Calculated properties

At the hybrid DFT (HSE06) level, the (11-20) facet of double perovskite La2FeCoO6 (space group R-3) (8.2 Å film) shows a theoretical band gap Eg of 2.43 eV.
According to DFT (r2SCAN), the (110) surface of RuFeAl2 (space group Fm-3m) (8.3 Å film) has a theoretical band gap Eg of 0.00 eV.
According to v2-sregTM, the (100) surface of CaCo2SiP (space group I4mm) (7.6 Å film) has a theoretical band gap Eg of 0.00 eV.
According to hybrid DFT (HSE06), the (11-20) facet of Ni2 P2 Ta1 (space group P-3m1) (14.6 Å film) has a theoretical band gap Eg of 0.00 eV.
According to HSE12, the (100) facet of C2 Hf4 N3 Zr1 (space group C2/m) (14.0 Å film) has a theoretical band gap Eg of 0.00 eV.
At the HISS level, the (10-10) facet of Nb5 Ta4 (space group P-3m1) (12.0 Å film) shows a theoretical band gap Eg of 0.00 eV.
According to hybrid DFT (HSE06), the (010) facet of In2 O8 Sn1 Te1 (space group Cmmm) (10.5 Å film) has a theoretical band gap Eg of 2.67 eV.
According to DFT (PBEsol), the (010) facet of Al4 Mo1 Ru1 (space group Cmmm) (4.2 Å film) has a theoretical band gap Eg of 0.00 eV.
At the hybrid DFT (HSE06) level, Ba1 F14 Sr3 Zn3 (space group P31m) shows a theoretical band gap Eg of 7.29 eV.
At the r2SCAN+D4 level, the (010) facet of Be1 S2 Zn1 (space group Cm) (5.4 Å film) shows a theoretical band gap Eg of 2.87 eV.
At the DFT (r2SCAN) level, the (110) facet of Ge2 In4 Sr3 (space group C2/m) (8.6 Å film) shows a theoretical band gap Eg of 0.00 eV.
According to HSE03, the (100) facet of P2 Rh1 Ru1 Sr1 (space group I-4m2) (3.9 Å film) has a theoretical band gap Eg of 0.00 eV.
At the HSEsol level, the (10-11) facet of C1 Cr2 Pd2 (space group R-3m) (4.8 Å film) shows a theoretical band gap Eg of 0.00 eV.
At the hybrid DFT (HSE06) level, a (110) film of VFeGa (about 10 Å thick) shows a theoretical band gap Eg of 0.00 eV.
At the SG4 level, a (110)-oriented slab of Ag1 Hf1 Mg1 Zr1 (about 9 Å thick) shows a theoretical band gap Eg of 0.00 eV.
At the HSE12 level, Pb2CdI6 (space group P-31m) shows a theoretical band gap Eg of 3.45 eV.
According to hybrid DFT (HSE06), the (10-10) facet of Hf1 Mn1 Sb2 (space group P-3m1) (3.4 Å film) has a theoretical band gap Eg of 0.00 eV.
At the HSE12s level, Au2 Ge2 Rh2 S3 Se5 (space group Cm) shows a theoretical band gap Eg of 0.88 eV.
According to mBEEF, a (100)-oriented slab of Hf1 O1 Ti2 (about 9 Å thick (on the ordered crystal's own axes)) has a theoretical band gap Eg of 0.00 eV.
According to DFT (r2SCAN), the (010) surface of Sc4BBrCl4 (space group C2/m) (3.6 Å film) has a theoretical band gap Eg of 0.43 eV.
According to DFT (r2SCAN), Co1 Ru1 Sc1 Zr1 (space group F-43m) has a theoretical band gap Eg of 0.00 eV.
According to AM05, As4 Ga1 In4 Sb1 (space group Imm2) has a theoretical band gap Eg of 0.00 eV.
According to r2SCAN+rVV10, the (10-10) facet of Ge2 K2 O7 Pb2 (space group P-3) (15.0 Å film) has a theoretical band gap Eg of 2.87 eV.
According to HISS, the (100) facet of Al1 Bi1 O6 Sr2 (space group I4/m) (8.3 Å film) has a theoretical band gap Eg of 2.32 eV.